crystal & system & method & remark & log10 of the uptake selectivity for Cu(111) over SiO₂ (ratio of rates) at 150 °C \\
\hline
bare Cu(111) versus amorphous SiO2 with 4.1 OH per nm² & initial uptake of bis(tert-butylimido)bis(dimethylamido)molybdenum with no inhibitor, precursor at 10 Pa & transition-state theory on optB88-vdW//r2SCAN+rVV10 (no better than guessing on published processes) & r2SCAN+rVV10 missed its lab check on sticking probabilities; first steps on ideal surfaces, not a film's selectivity; one patch of a glass that a learned potential made; the slab has a lower form; this approach missed its lab check on selectivity; uptake on SiO2 may be too high & -1.5 \\